Simulation summary

r2SCAN+rVV10 run on hexagonal SeTeZr (P63mc, #186) finished: stiffness matrix element C11 = 89.8 GPa, stiffness matrix element C12 = 20.8 GPa, stiffness matrix element C13 = 10.4 GPa, stiffness matrix element C33 = 32.3 GPa, stiffness matrix element C44 = 5.5 GPa
r2SCAN+rVV10 run on triclinic C15H11AgCl3N5O3 (P-1, #2) finished: stiffness matrix element C24 = 0.1 GPa, stiffness matrix element C25 = -5.9 GPa, stiffness matrix element C26 = 5.8 GPa, stiffness matrix element C34 = 10.2 GPa, stiffness matrix element C35 = -14.4 GPa, stiffness matrix element C36 = -3.6 GPa
DFT-r2SCAN run on HfCuAu (P4/mmm) finished: stiffness matrix element C11 = 170 GPa, stiffness matrix element C12 = 161 GPa, stiffness matrix element C13 = 131 GPa, stiffness matrix element C33 = 259 GPa, stiffness matrix element C44 = 66.8 GPa, stiffness matrix element C66 = 110 GPa
DFT-r2SCAN run on tetragonal Au4Ge (gold germanide) (P4/nbm, #125) (remark: elastically unstable) finished: stiffness matrix element C11 = 174 GPa, stiffness matrix element C12 = 119 GPa, stiffness matrix element C13 = 99.4 GPa, stiffness matrix element C33 = 119 GPa, stiffness matrix element C44 = -18.6 GPa, stiffness matrix element C66 = 50.2 GPa
DFT-r2SCAN run on orthorhombic B4H16LiSc (Ccc2, #37) finished: stiffness matrix element C44 = 0.5 GPa, stiffness matrix element C55 = 1.5 GPa, stiffness matrix element C66 = 4.3 GPa
DFT-r2SCAN run on hexagonal YAu2In intermetallic (P63/mmc, #194) finished: stiffness matrix element C11 = 160 GPa, stiffness matrix element C12 = 90.1 GPa, stiffness matrix element C13 = 66.8 GPa, stiffness matrix element C33 = 164 GPa, stiffness matrix element C44 = 36.8 GPa
DFT-r2SCAN run on tetragonal Sr2Ag4GaAl3 intermetallic (P-4m2, #115) finished: stiffness matrix element C11 = 99.1 GPa, stiffness matrix element C12 = 26.9 GPa, stiffness matrix element C13 = 56.3 GPa, stiffness matrix element C33 = 80.3 GPa, stiffness matrix element C44 = 27.4 GPa, stiffness matrix element C66 = 20.0 GPa
DFT-r2SCAN run on monoclinic Y3MgFe intermetallic (C2/m, #12) finished: stiffness matrix element C46 = -5.0 GPa
DFT-r2SCAN run on La2NiGa7 (P4mm) finished: stiffness matrix element C11 = 136 GPa, stiffness matrix element C12 = 50.2 GPa, stiffness matrix element C13 = 59.4 GPa, stiffness matrix element C33 = 137 GPa, stiffness matrix element C44 = 46.8 GPa, stiffness matrix element C66 = 48.2 GPa
r2SCAN+rVV10 run on monoclinic Tl3Ca2UTe6 (thallium calcium uranium telluride) (C2/m, #12) finished: stiffness matrix element C44 = 25.0 GPa, stiffness matrix element C55 = 25.6 GPa, stiffness matrix element C66 = 17.6 GPa, stiffness matrix element C15 = -10.0 GPa, stiffness matrix element C25 = 10.5 GPa, stiffness matrix element C35 = 0.6 GPa
DFT-r2SCAN run on tetragonal TiCuSi2 (titanium copper silicide) (P4/nmm, #129) finished: stiffness matrix element C11 = 255 GPa, stiffness matrix element C12 = 114 GPa, stiffness matrix element C13 = 82.8 GPa, stiffness matrix element C33 = 209 GPa, stiffness matrix element C44 = 120 GPa, stiffness matrix element C66 = 125 GPa
r2SCAN+U run on monoclinic Ca2SnVO6 (calcium tin vanadium oxide) (P21/c, #14) finished: stiffness matrix element C11 = 283 GPa, stiffness matrix element C12 = 132 GPa, stiffness matrix element C13 = 111 GPa, stiffness matrix element C22 = 300 GPa, stiffness matrix element C23 = 107 GPa, stiffness matrix element C33 = 305 GPa
DFT-r2SCAN run on monoclinic Ti6ZnAl2 intermetallic (C2/m, #12) finished: stiffness matrix element C46 = 17.7 GPa
r2SCAN+rVV10 run on C7H16NPSi (P21/m) finished: stiffness matrix element C11 = 17.7 GPa, stiffness matrix element C12 = 1.9 GPa, stiffness matrix element C13 = 6.6 GPa, stiffness matrix element C22 = 15.6 GPa, stiffness matrix element C23 = 3.1 GPa, stiffness matrix element C33 = 17.1 GPa
DFT-r2SCAN run on Au4Sn (C2/m) finished: stiffness matrix element C46 = -6.4 GPa
DFT-r2SCAN run on cubic La3Ga5O12 (lanthanum gallium oxide) (Ia-3d, #230) finished: stiffness matrix element C11 = 264 GPa, stiffness matrix element C12 = 109 GPa, stiffness matrix element C44 = 75.1 GPa